Relaxed structures from a DFT study of Ge on As's site at the Ga core of the 90° Shockley partial in GaAs (F-43m)

They can include metastable forms and reference structures, such as a clean host or a free molecule. Learned potentials proposed many of the starting structures, and made any amorphous part.

The defect in the dipole's cell (As287Ga288Ge, net moment 1 μB), relaxed in r2SCAN:
576
Lattice="19.6274 -19.6999 0.0151 21.968 19.6999 -0.0305 0 0 16.0337" pbc="T T T"
Ga 22.727 -15.993 0.009
As 15.682 -13.531 0.008
Ga 18.003 -12.708 0.01
As 10.986 -10.262 0.024
As 17.97 -10.248 0.007
Ga 20.289 -9.431 0.005
As 20.324 -6.973 0.006
As 27.201 -6.988 0
Ga 22.641 -6.151 0.002
Ga 29.505 -6.2 0.019
Ga 8.607 -6.126 0.011
Ga 15.701 -6.139 0.001
As 8.498 -3.671 0.025
As 22.763 -3.691 0.001
As 29.561 -3.742 0.012
Ga 3.816 -2.875 0.004
Ga 18.189 -2.868 0.002
Ga 25.081 -2.862 -0.007
As 3.483 -0.414 0.049
As 18.524 -0.423 -0.002
Ga 1.129 0.417 0.003
As 35.449 2.826 0.002
As 7.632 2.893 -0.006
As 21.14 2.871 -0.003
As 14.362 2.999 -0.001
Ga 23.471 3.709 -0.006
Ga 37.761 3.712 -0.015
Ga 16.644 3.753 0.003
As 30.603 6.104 0.03
As 16.712 6.187 0.008
As 23.582 6.163 -0.002
Ga 19.006 6.993 -0.001
Ga 25.913 6.978 0.001
Ga 32.943 6.954 0.001
As 12.134 9.416 -0.011
As 19.025 9.439 0.003
As 25.949 9.438 -0.003
Ga 14.431 10.207 0.028
Ga 21.323 10.266 -0.007
Ga 28.277 10.262 0.006
As 21.284 12.721 -0.011
As 28.251 12.725 -0.011
Ga 16.689 13.464 -0.01
Ga 23.589 13.544 -0.016
As 23.475 16.001 -0.022
Ga 18.851 16.798 -0.023
Ga 7.894 0.421 0.082
Ga 30.587 3.621 0.085
As 14.405 12.646 0.069
Ga 31.872 -3.015 0.215
Ga 13.886 0.616 0.269
As 32.43 -0.626 0.723
Ga 11.645 0.608 1.319
As 34.724 -0.616 1.739
Ga 12.181 -6.059 1.945
As 12.246 -3.576 1.856
As 28.788 -0.474 1.949
Ga 24.322 0.428 1.933
As 10.973 2.932 1.905
As 16.987 -16.816 2.007
Ga 19.292 -15.984 2.011
As 19.173 -13.532 2.009
As 26.044 -13.5 1.99
Ga 14.474 -12.743 2.015
Ga 21.478 -12.712 2.008
As 14.469 -10.262 2.009
As 21.44 -10.257 2.006
As 28.305 -10.253 1.991
Ga 30.615 -9.506 2.003
Ga 9.822 -9.394 2.029
Ga 16.803 -9.431 2.014
Ga 23.741 -9.432 2.005
As 30.605 -7.079 2.009
As 16.841 -6.963 2.019
As 23.769 -6.98 2.005
As 9.833 -6.905 2.016
Ga 19.177 -6.151 2.012
Ga 26.073 -6.172 2.001
As 5.027 -3.672 2.023
As 19.306 -3.69 2.018
As 26.165 -3.716 1.998
Ga 35.105 -3.035 2.006
Ga 21.642 -2.858 2.003
Ga 28.469 -2.931 2.013
Ga 14.685 -2.815 1.98
As 21.966 -0.409 1.984
Ga 17.497 0.411 2.032
Ga 39.283 0.432 1.962
As 4.237 2.87 1.997
As 17.717 2.869 2.007
As 24.636 2.874 1.987
Ga 34.159 3.572 2.008
Ga 20.02 3.7 2.005
Ga 27.009 3.672 1.997
Ga 6.485 3.761 1.97
Ga 13.215 3.823 1.975
As 27.089 6.14 2
As 34.105 6.07 1.995
As 13.272 6.241 2.005
As 20.129 6.154 2.004
Ga 29.438 6.946 2.04
Ga 8.701 7.017 1.951
Ga 15.577 6.986 2.013
Ga 22.437 6.989 2.002
As 15.583 9.421 2.027
As 22.474 9.446 2.001
As 29.465 9.431 2.012
Ga 17.873 10.241 2.008
Ga 24.79 10.272 1.999
As 17.833 12.689 2.006
As 24.764 12.733 1.994
Ga 20.119 13.524 1.995
Ga 27.086 13.566 1.996
As 20.005 15.978 1.982
Ga 22.286 16.814 1.977
As 21.973 19.274 1.969
Ga 32.891 -6.302 2.116
Ga 7.356 -2.81 2.063
As 15.207 -0.402 2.061
Ga 4.646 0.42 2.061
As 31.71 2.771 2.137
As 32.853 -3.871 2.239
As 7.024 -0.351 2.208
Ga 31.033 0.398 2.453
As 11.759 -0.368 3.638
Ga 11.19 -2.761 3.914
As 38.083 -0.429 3.906
Ga 27.642 0.407 3.904
Ga 35.699 0.414 3.876
Ga 9.856 3.804 3.929
As 9.847 6.235 3.944
As 20.44 -16.825 4.015
Ga 22.73 -15.994 4.018
As 15.68 -13.542 4.014
As 22.618 -13.543 4.012
Ga 18.003 -12.717 4.012
Ga 24.907 -12.716 4.008
As 10.985 -10.266 4.026
As 17.974 -10.258 4.013
As 24.864 -10.271 4.008
Ga 27.159 -9.474 3.999
Ga 13.307 -9.389 4.006
Ga 20.291 -9.438 4.011
As 20.328 -6.981 4.011
As 27.157 -7.041 4.006
As 13.327 -6.901 3.986
Ga 29.466 -6.332 4.012
Ga 22.64 -6.153 4.008
Ga 15.681 -6.11 4.021
Ga 8.68 -6.008 4.026
As 29.459 -3.918 4.001
As 36.236 -3.768 4.03
As 22.76 -3.697 4.005
As 15.779 -3.643 4.033
As 8.702 -3.499 4.029
Ga 3.787 -2.886 4.015
Ga 25.073 -2.874 3.999
Ga 18.159 -2.85 4.019
As 3.439 -0.428 4.008
As 25.342 -0.421 3.975
Ga 1.126 0.42 3.989
Ga 14.054 0.395 4.049
Ga 20.868 0.421 4.024
As 28.148 2.829 4.025
As 14.287 2.869 3.959
As 21.154 2.872 4.005
As 35.421 2.855 3.994
As 7.574 2.999 3.989
Ga 16.581 3.684 4.004
Ga 23.486 3.705 3.996
Ga 37.759 3.7 3.975
As 16.682 6.139 4.013
As 23.597 6.165 4.001
Ga 32.944 6.943 4.007
Ga 12.137 7.019 4.005
Ga 18.982 6.962 4.007
Ga 25.928 6.99 4.001
As 12.129 9.446 4.011
As 19.012 9.414 4.007
As 25.972 9.458 4
Ga 14.439 10.195 4.039
Ga 21.31 10.25 4.005
Ga 28.305 10.301 4.009
As 21.273 12.706 3.999
As 28.309 12.785 3.998
Ga 16.689 13.482 4.018
Ga 23.576 13.53 3.995
As 23.455 15.984 3.984
Ga 18.85 16.817 3.978
As 18.519 -0.406 4.077
Ga 30.571 3.613 4.132
As 30.598 6.098 4.072
As 14.423 12.624 4.079
Ga 31.668 -3.043 4.243
Ga 8.066 0.608 4.284
As 31.153 -0.639 4.771
Ga 10.304 0.597 5.323
As 28.849 -0.622 5.762
As 34.78 -0.48 5.924
Ga 39.25 0.42 5.924
As 10.943 2.92 5.905
As 16.962 -16.825 6.014
Ga 19.274 -15.995 6.018
As 19.162 -13.54 6.02
As 26.043 -13.5 6.023
Ga 14.511 -12.7 6.018
Ga 21.469 -12.72 6.018
As 21.431 -10.265 6.018
As 28.308 -10.256 6.002
As 14.487 -10.233 6.007
Ga 30.61 -9.481 6.03
Ga 9.822 -9.396 6.029
Ga 16.818 -9.422 6.015
Ga 23.733 -9.443 6.012
As 30.603 -7.052 6.039
As 16.855 -6.962 6.012
As 23.755 -6.993 6.015
As 9.831 -6.907 6.028
Ga 26.059 -6.202 6.013
Ga 12.175 -6.055 6.009
Ga 19.187 -6.15 6.015
As 26.126 -3.756 6.012
As 5 -3.702 6.012
As 19.315 -3.694 6.012
As 12.227 -3.567 6.008
Ga 28.425 -3.026 5.986
Ga 21.65 -2.863 6.011
Ga 35.079 -2.944 6.017
Ga 7.313 -2.825 6.008
As 21.977 -0.415 6.023
Ga 4.468 0.41 6.043
Ga 24.298 0.439 6.001
As 4.233 2.875 6.008
As 17.695 2.864 6.013
As 24.618 2.883 6.01
Ga 13.232 3.714 5.97
Ga 20.013 3.688 6.006
Ga 26.975 3.7 6.002
Ga 34.24 3.688 6.036
Ga 6.493 3.76 6.012
As 20.123 6.147 6.01
As 34.159 6.148 6.008
As 13.258 6.163 5.992
As 27.078 6.16 6.014
Ga 8.706 7.007 5.961
Ga 15.555 6.959 6.018
Ga 22.435 6.976 6.005
Ga 29.422 6.974 6.049
As 15.575 9.401 6.039
As 22.47 9.434 6.006
As 29.459 9.449 6.022
Ga 17.869 10.22 6.012
Ga 24.786 10.257 6.005
As 17.839 12.666 6.01
As 24.753 12.715 5.998
Ga 20.117 13.527 6.001
Ga 27.072 13.543 5.999
As 20.002 15.985 5.986
Ga 22.284 16.822 5.985
As 21.972 19.283 5.958
Ga 32.899 -6.29 6.093
Ga 14.636 -2.788 6.059
As 6.744 -0.411 6.079
Ga 17.32 0.419 6.075
As 32.867 -3.857 6.172
As 14.927 -0.336 6.199
As 31.911 2.824 6.151
Ga 32.553 0.443 6.457
As 10.187 -0.397 7.628
Ga 10.81 -2.792 7.923
As 25.503 -0.42 7.94
Ga 27.896 0.419 7.898
Ga 35.933 0.39 7.882
Ga 9.869 3.781 7.913
As 20.433 -16.825 8.024
Ga 22.723 -15.992 8.02
As 15.682 -13.531 8.026
As 22.624 -13.536 8.022
Ga 18.003 -12.708 8.027
Ga 24.907 -12.681 8.017
As 10.985 -10.261 8.034
As 17.97 -10.248 8.025
As 24.88 -10.237 8.018
Ga 13.314 -9.411 8.015
Ga 20.289 -9.431 8.022
Ga 27.183 -9.437 8.007
As 20.324 -6.973 8.024
As 27.202 -6.989 8.018
As 13.352 -6.937 7.996
Ga 22.64 -6.151 8.021
Ga 29.505 -6.2 8.036
Ga 8.605 -6.119 8.037
Ga 15.7 -6.138 8.019
As 36.228 -3.794 8.004
As 8.496 -3.664 8.02
As 15.829 -3.681 8.017
As 22.763 -3.691 8.019
As 29.562 -3.743 8.029
Ga 3.804 -2.878 8.03
Ga 18.185 -2.869 8.021
Ga 25.081 -2.862 8.011
As 18.513 -0.422 8.031
As 38.229 -0.437 7.964
Ga 1.103 0.415 8.03
Ga 20.839 0.422 8.008
As 35.448 2.825 8.019
As 7.632 2.88 7.985
As 21.138 2.87 8.016
As 28.185 2.857 7.983
As 14.36 2.998 8.007
Ga 23.47 3.708 8.012
Ga 37.76 3.712 8.003
Ga 16.642 3.751 8.017
As 30.603 6.104 8.047
As 9.841 6.212 7.959
As 16.71 6.186 8.023
As 23.581 6.162 8.015
Ga 12.14 6.984 7.99
Ga 19.004 6.991 8.015
Ga 25.912 6.977 8.019
Ga 32.943 6.955 8.012
As 12.134 9.414 8.003
As 19.023 9.437 8.019
As 25.949 9.437 8.015
Ga 14.431 10.206 8.043
Ga 21.32 10.263 8.01
Ga 28.276 10.263 8.029
As 21.28 12.718 8.006
As 28.251 12.725 8.012
Ga 16.689 13.464 8.007
Ga 23.585 13.54 8.004
As 23.466 15.996 7.988
Ga 18.85 16.798 7.995
As 3.439 -0.422 8.079
Ga 7.9 0.4 8.05
Ga 30.588 3.621 8.101
As 14.404 12.645 8.085
Ga 31.872 -3.015 8.232
Ga 13.884 0.616 8.284
As 32.431 -0.626 8.739
Ga 11.626 0.627 9.291
As 34.724 -0.617 9.758
As 12.233 -3.552 9.892
As 10.977 2.946 9.897
As 16.985 -16.816 10.026
Ga 19.29 -15.983 10.029
As 19.172 -13.532 10.027
As 26.05 -13.511 10.006
Ga 14.473 -12.741 10.032
Ga 21.476 -12.71 10.023
As 14.466 -10.26 10.026
As 21.44 -10.256 10.023
As 28.307 -10.258 10.007
Ga 30.616 -9.508 10.018
Ga 9.823 -9.391 10.038
Ga 16.8 -9.43 10.031
Ga 23.741 -9.432 10.024
As 30.606 -7.08 10.025
As 16.839 -6.963 10.037
As 23.769 -6.98 10.023
As 9.827 -6.914 10.037
Ga 19.174 -6.151 10.03
Ga 26.073 -6.173 10.018
Ga 12.164 -6.042 9.963
As 5.023 -3.671 10.027
As 19.303 -3.691 10.036
As 26.166 -3.716 10.015
Ga 35.106 -3.036 10.024
Ga 21.639 -2.858 10.02
Ga 28.469 -2.931 10.03
Ga 14.663 -2.821 9.998
As 28.789 -0.474 9.965
As 21.966 -0.41 10.004
Ga 24.322 0.427 9.95
Ga 39.277 0.431 9.987
As 4.239 2.879 10.011
As 17.71 2.869 10.024
As 24.635 2.873 10.005
Ga 34.158 3.575 10.024
Ga 6.499 3.746 9.962
Ga 20.016 3.698 10.023
Ga 27.008 3.672 10.014
Ga 13.219 3.831 9.98
As 27.088 6.139 10.017
As 34.103 6.073 10.011
As 13.272 6.246 10.017
As 20.125 6.153 10.021
Ga 8.705 7.012 9.96
Ga 15.578 6.988 10.027
Ga 22.434 6.986 10.02
As 15.583 9.423 10.042
As 22.471 9.444 10.017
As 29.465 9.43 10.032
Ga 17.873 10.242 10.025
Ga 24.787 10.27 10.018
As 17.833 12.689 10.023
As 24.763 12.73 10.01
Ga 20.119 13.523 10.012
Ga 27.084 13.567 10.025
As 20.006 15.977 9.999
Ga 22.288 16.813 9.996
As 21.964 19.272 10
Ga 32.891 -6.302 10.132
Ga 7.364 -2.84 10.107
As 15.167 -0.402 10.097
Ga 4.625 0.432 10.063
Ga 17.469 0.413 10.063
Ga 29.437 6.947 10.056
As 6.995 -0.37 10.167
As 31.71 2.772 10.154
As 32.854 -3.871 10.256
Ga 31.034 0.399 10.469
As 11.668 -0.363 11.644
Ga 11.073 -2.777 11.934
As 38.079 -0.43 11.929
Ga 27.644 0.407 11.919
Ga 35.696 0.416 11.895
Ga 9.886 3.809 11.927
As 20.444 -16.823 12.031
Ga 22.731 -15.984 12.029
As 15.678 -13.542 12.03
As 22.619 -13.537 12.028
Ga 18 -12.716 12.029
Ga 24.911 -12.721 12.022
As 10.981 -10.264 12.042
As 17.972 -10.257 12.029
As 24.867 -10.275 12.024
Ga 27.161 -9.476 12.015
Ga 13.301 -9.384 12.022
Ga 20.29 -9.439 12.028
As 20.327 -6.982 12.028
As 27.158 -7.043 12.023
As 13.318 -6.896 12.001
Ga 29.467 -6.333 12.028
Ga 22.639 -6.153 12.024
Ga 15.673 -6.109 12.039
Ga 8.681 -5.966 12.042
As 29.46 -3.918 12.018
As 36.237 -3.768 12.048
As 22.759 -3.698 12.021
As 15.772 -3.642 12.049
Ge 8.693 -3.506 12.036
Ga 3.802 -2.892 12.033
Ga 18.152 -2.852 12.036
Ga 25.073 -2.875 12.016
As 3.455 -0.428 12.027
As 25.344 -0.422 11.99
Ga 1.136 0.421 12.01
Ga 20.862 0.42 12.04
As 28.149 2.829 12.041
As 14.28 2.886 11.976
As 21.15 2.87 12.022
As 35.419 2.857 12.011
As 7.602 3.003 12.002
Ga 16.583 3.689 12.023
Ga 23.483 3.702 12.013
Ga 37.757 3.701 11.993
As 16.681 6.143 12.031
As 9.85 6.237 11.96
As 23.593 6.162 12.017
Ga 32.943 6.947 12.024
Ga 12.141 7.021 12.02
Ga 18.982 6.963 12.024
Ga 25.923 6.985 12.018
As 12.13 9.447 12.027
As 19.012 9.415 12.024
As 25.967 9.451 12.017
Ga 21.31 10.252 12.022
Ga 28.295 10.301 12.026
As 21.275 12.707 12.016
As 28.318 12.772 12.013
Ga 16.69 13.482 12.035
Ga 23.578 13.532 12.011
As 23.463 15.988 12.001
Ga 18.853 16.817 11.996
As 18.511 -0.408 12.095
Ga 13.995 0.427 12.075
Ga 30.57 3.614 12.149
As 30.597 6.098 12.089
Ga 14.44 10.195 12.055
As 14.423 12.624 12.096
Ga 7.973 0.601 12.225
Ga 31.668 -3.043 12.26
As 31.153 -0.639 12.787
Ga 10.398 0.614 13.47
As 28.85 -0.622 13.779
As 34.777 -0.48 13.942
Ga 39.255 0.421 13.942
As 10.941 2.959 13.938
As 16.964 -16.824 14.03
Ga 19.277 -15.994 14.033
As 19.162 -13.539 14.037
As 26.05 -13.505 14.037
Ga 14.51 -12.699 14.034
Ga 21.469 -12.72 14.036
As 21.432 -10.265 14.035
As 28.31 -10.257 14.019
As 14.485 -10.233 14.021
Ga 30.611 -9.481 14.048
Ga 16.815 -9.422 14.032
Ga 23.733 -9.443 14.026
As 16.853 -6.963 14.027
As 23.755 -6.993 14.03
As 9.826 -6.922 14.038
Ga 19.185 -6.151 14.03
Ga 26.059 -6.202 14.028
Ga 12.163 -6.051 14.026
As 26.126 -3.756 14.028
As 5.014 -3.691 14.038
As 19.314 -3.696 14.026
As 12.229 -3.56 14
Ga 28.425 -3.026 14.003
Ga 7.356 -2.86 13.982
Ga 21.649 -2.864 14.026
Ga 35.079 -2.944 14.034
As 21.982 -0.417 14.034
Ga 4.507 0.439 14.038
Ga 24.301 0.439 14.014
As 4.24 2.89 14.02
As 17.692 2.864 14.031
As 24.618 2.883 14.025
Ga 13.25 3.727 13.999
Ga 20.011 3.688 14.023
Ga 26.975 3.7 14.018
Ga 6.508 3.754 14.042
As 20.122 6.147 14.027
As 13.257 6.173 14.013
As 27.077 6.159 14.03
As 34.157 6.151 14.027
Ga 8.711 7.006 13.982
Ga 15.558 6.963 14.037
Ga 22.434 6.977 14.021
As 22.471 9.436 14.023
As 29.459 9.448 14.036
Ga 17.871 10.222 14.029
Ga 24.787 10.26 14.019
As 17.841 12.668 14.027
As 24.759 12.719 14.014
Ga 20.12 13.529 14.018
Ga 27.079 13.55 14.001
As 20.008 15.987 14.004
Ga 22.293 16.822 14.003
As 21.981 19.284 13.976
Ga 9.824 -9.397 14.053
As 30.604 -7.052 14.056
Ga 32.899 -6.29 14.11
Ga 14.627 -2.789 14.078
As 6.803 -0.421 14.117
Ga 17.307 0.42 14.087
Ga 34.238 3.691 14.054
Ga 29.421 6.975 14.065
As 15.576 9.404 14.057
As 32.867 -3.857 14.189
As 14.906 -0.332 14.207
As 31.91 2.825 14.168
Ga 32.551 0.444 14.475
As 10.169 -0.418 15.716
Ga 10.82 -2.825 15.923
Ga 27.896 0.419 15.915
Ga 35.932 0.391 15.897
As 20.438 -16.825 16.037
As 22.626 -13.536 16.038
Ga 24.908 -12.68 16.031
As 24.88 -10.236 16.031
Ga 13.315 -9.415 16.032
Ga 27.183 -9.436 16.023
As 13.355 -6.943 16.005
As 36.229 -3.794 16.02
As 15.833 -3.682 16.029
As 25.503 -0.42 15.956
As 38.228 -0.437 15.978
Ga 20.846 0.422 16.016
As 28.185 2.857 15.999
Ga 9.872 3.789 15.968
As 9.842 6.218 15.985
Ga 12.141 6.987 16.017
